Calculated properties

[GGA-PBEsol] α-cristobalite SiO₂(101) with a surface NH₂ density of 4.9 nm⁻², band of the rock of NH2 bonded to Si (4 modes per cell) at the reacting site after the step N-H* + HfCl4 → N-HfCl3* + HCl, 1.6 nm² cell (remark: not checked against measurements; one of several forms of this termination; the product may have lower forms; less sure, as it couples to atoms that were held): out-of-plane IR intensity per cell = 21 km/mol